InP (indium phosphide), vacancy-hydrogen pair (V<sub>P</sub>–H<sub>i</sub>), charge +1, spin 1/2, about Cs symmetry, nucleus: P with 4 In at 2.55 to 2.56 Å, 6.46 Å from the atom with the most spin, mean of 2 alike | DD-PBE0 on HSE06 geometries (remark: this charge is never the stable one; the isotropic part lacks core polarization) | isotropic ³¹P hyperfine coupling constant 43.2 MHz | axial hyperfine parameter b of phosphorus-31 (with A∥ = a + 2b) 5.04 MHz